Simulation summary

Q: What does DD-RSH-CAM give for a N_{i} center in rhombohedral GeTe (remark: a charge may not be stable; a lower state may be missing; spin-orbit coupling matters here, and is left out; this method missed its lab check)?
A: The transition level above valence band (-1/-3) is 0.33 eV and the transition level below conduction band (-1/-3) is 0.22 eV.

Q: What does ωB97M-V without VV10//ωB97X-D3(BJ) give for gaseous Mo(PF3)5 (name: pentakis(trifluorophosphine)molybdenum) (remark: not checked against measurements)?
A: The mean static electronic polarizability is 24.0 Å³.

Q: What does RPBE on r2SCAN geometries give for the recoil ejection of O from the surface of bare (-111)-oriented monoclinic HfO2 surface (O atom 0.46 Å below the topmost atom, with 3 O-Hf bonds to the surface, recoil along the outward surface normal, 1.31 nm² cell, 0 K) (remark: not checked against measurements)?
A: The frozen-atom removal energy (to take neutral O far away with every atom frozen) is 9.01 eV.

Q: What does r2SCAN+rVV10 give for monoclinic (P21/c) Hf0.5Zr0.5O2 where La and Gd occupy 3.12% and 3.12% of the cation sites and compensating vacancies occupy 1.56% of the O sites (fully relaxed, single Hf15Zr15LaGdO63 SQS)?
A: The mean Bader charge of La is 2.13 e, the mean Bader charge of Hf is 2.72 e, the mean Bader charge of Zr is 2.68 e, the mean Bader charge of Gd is 2.20 e and the mean Bader charge of O is -1.35 e.

Q: What does PBE0-D3(BJ)/SMD//B3LYP-D4 with no outer waters give for the aqueous conversion of [Ce(C2H4NO2)(H2O)7]²⁺ (tricapped trigonal prismatic, doublet, ligand bound by 2 carboxyl O) to [Ce(C2H4NO2)(H2O)6]²⁺ (dodecahedral, doublet, ligand bound by 1 amine N and 1 carboxyl O) (balanced by liquid water; ligand, in any protonation state: glycinate) (remark: not checked against measurements)?
A: The standard Gibbs energy change at 25 °C is -13.2 kJ/mol.

Q: What does PBEsol on rescaled r2SCAN geometries give for a Cl_{i} center in AuAl2 [No. 225] (in equilibrium with HCl and H2 at 1 bar each, compound phases excluded) (remark: not checked against measurements)?
A: The log10 of the solubility in Cl atoms per host atom (100 °C) is -46.1, the log10 of the solubility in Cl atoms per host atom (400 °C) is -27.2 and the log10 of the solubility in Cl atoms per host atom (800 °C) is -18.3.

Task: estimate the r2SCAN+rVV10 result for polar orthorhombic (Pca21) ZrO2 with Be on 3.12% of the cation sites and compensating vacancies on 1.56% of the O sites (stress-free, one quasi-random Zr31BeO63 cell, single domain, axis 1 the long one and 3 along the polarization as counted from fluorite) (remark: not checked against measurements).
Answer: piezoelectric constant e33 -2.13 C/m², piezoelectric constant e31 -1.54 C/m², piezoelectric constant e32 -2.06 C/m², piezoelectric constant e15 -0.09 C/m² and piezoelectric constant e24 0.70 C/m²

Q: What does r2SCAN+rVV10 give for the reaction [C2H3O2]* + HfCl4 → Cl* + [C2H3O2]HfCl3* at a full inhibitor layer of acetic acid (bound by AcOH → C2H3O2* + ½ H2; 7.2 per nm²) on clean (111) surface of platinum (1.67 nm² of surface per supercell) (remark: not checked against measurements; includes a rearrangement of the surface)?
A: The reaction energy (from the separated reactants to the adsorbed products) is -1.58 eV.

Q: What does PBE0-D3(BJ) on r2SCAN+rVV10 geometries give for the reaction Si-O + H2 → Si-H + H-O of one molecule with one Si-O bond in organosilicate glass (SiCOH) with 25% of its bridges as Si-CH2-Si (Si32C16O48H32 model) (lowest identified by screening such bonds) (remark: barely checked against measurements; the glass is a bond-switching model; probably about 0.2 eV too low, to judge by coupled cluster on molecules)?
A: The transition-state energy (relative to the free gas and the empty glass) is 2.11 eV.

Q: What does ωB97M-V//ωB97X-D3(BJ) give for the gas-phase dissociation MoF5(NHtBu)⁺ → MoF4(NHtBu)⁺ + F (remark: not checked against measurements; the ion is at best metastable)?
A: The dissociation energy at 0 K is 2.44 eV.

Task: estimate the r2SCAN on r2SCAN+rVV10 geometries result for a Br atom (no bond to the surface; accepting 4 H bonds from N) of reacted HBr (split into Br (with no bond to the surface) and H (on N)) on β-Si3N4(0001) with 6.0 NH2 and 6.0 NH per nm² (coverage 0.67 per nm²) (remark: other products may be lower).
Answer: Bader charge of Br (ground state) -0.78 e, Bader charge of Br (with the core hole, counting its charge) 0.05 e and adsorbate's gain of Bader electrons with the core hole (which overstates the charge transfer) 0.17

Q: What does detailed balance with unit sticking on rev-vdW-DF2 give for CHCOH on Rh(111) (remark: this method missed its lab check on binding energies)?
A: The log10 of the desorption rate constant in s⁻¹ (200 °C) is -18.4, the log10 of the desorption rate constant in s⁻¹ (300 °C) is -12.1 and the log10 of the desorption rate constant in s⁻¹ (400 °C) is -7.7.